Simulation summary

pristine α-Al2O3(1-102), ordered monolayer of the phosphonic acid C4H11O3P (R-PO(OH)2 → RPO3H* + H*, R = butyl, H* on a surface anion), 2.74 molecules per nm², 2 per cell | rev-vdW-DF2 (remark: protons moved, so the layer isn't quite the equation's product) | number of gauche bonds in the tails 0 per cell | mean number of bonds to the surface 2 per molecule | mean bond length from the molecule's O to the surface's Al 1.83 Å
clean platinum (111) surface, ordered monolayer of the carboxylic acid C11H5F17O2 (R-COOH → RCOO* + ½ H2, R = 1H,1H,2H,2H-perfluorodecyl), 2.5 molecules per nm², 1 per cell | rev-vdW-DF2 | number of gauche bonds in the tails 0 per cell | mean number of bonds to the surface 2 per molecule | mean bond length from the molecule's O to the surface's Pt 2.12 Å
clean gold (111) surface, ordered monolayer of the alkyne C14H26 (R-C≡CH → RCC* + ½ H2, R = dodecyl), 3.92 molecules per nm², 2 per cell | rev-vdW-DF2 (remark: without the herringbone reconstruction) | number of gauche bonds in the tails 0 per cell | mean number of bonds to the surface 3 per molecule | mean bond length from the molecule's C to the surface's Au 2.27 Å